formula & system & functional & remark & solute segregation energy, referenced to a substitutional site in bulk Ru (negative values favour segregation) [eV] \\
\hline
W at the (11-22)[1-100] symmetric tilt grain boundary in hcp Ru & substituting on the most open Ru site, one solute atom per 0.95 nm² & r²SCAN & this method missed its lab check & -0.16 \\